DFT results

According to PET-OMat-S (machine-learned potential), Co₄NiPtGa₆ in I4/mmm (5 GPa) has an atomic volume of 12.3 A^3/atom.

According to BEEF-vdW, Ra2YSbO6 in Fm-3m (remark: without LO-TO splitting) has an ω_max(Γ) of 683 1/cm.

According to DFT-PBEsol, CuAg₂C₃N₃S₃ in Cm (under biaxial strain of +2.4% in the (001) plane) has a strain-induced change in total energy of 3.546 meV per atom and a mean in-plane stress σ_∥ (positive = tensile) of 1.161 GPa.

According to r²SCAN+SOC, CsZnTlF₄ in I4mm ([001] axis strained uniaxially by +1%) has a strain-induced change in total energy of 0.198 meV per atom and a uniaxial stress (+ tensile, − compressive) of 0.342 GPa.

At the DFT-r2SCAN level, AgInSb in Fmmm (remark: doubtful: it relaxed to a cell whose proportions differ from the given one's by over 8%) shows an enthalpy of formation of 0.10 eV per atom.

At the DFT-r2SCAN level, cubic TiAl₃ shows a lowest optical phonon frequency at Γ (imaginary shown as negative) of 271.4 1/cm, a λ_e-ph of 0.328 and a mean free path of electrons at 300 K of 9.355 nm.

At the DFT-HSE06 level, PdNiIn₂ in P4/mmm (remark: doubtful: it includes the strain energy of another functional's geometry) shows an enthalpy of formation of -0.46 eV per atom.

According to HSE06+D3, F in Cmce (3 GPa) has a lowest optical phonon frequency at Γ (imaginary shown as negative) of 36.12 1/cm.

At the MACE-MPA-0 (machine-learned potential) level, HfPt₃ in Pm3̄m (same cell size and shape as VPt₃) shows a lowest optical phonon frequency at Γ (imaginary shown as negative) of 146.8 1/cm.

At the DFT (LDA) level, Be₂Zn in Fd3̄m shows a lowest optical phonon frequency at Γ (imaginary shown as negative) of 167.0 1/cm.

According to DFT-HSE06, ScGaO₃ in Pcca has an enthalpy of formation of -2.77 eV per atom.

At the DFT-r2SCAN level, Cs₂KNaOI₂ in Immm ((001) in-plane biaxial strain of +2.4%, no out-of-plane cell relaxation) shows a strain-induced change in total energy of 5.470 meV per atom and a mean in-plane stress σ_∥ (positive = tensile) of 0.894 GPa.